Simulation summary

PBEsol run on BaCaZnIn (space group F-43m), neutral H interstitial, 32-atom cell, from the pure elements finished: defect formation energy = -0.32 eV
PET-OMat-S (machine-learned potential) run on (001) AlFeGe surface (space group P4/nmm, tetragonal), 21.9 Å film finished: surface energy σ = 1.18 J m⁻²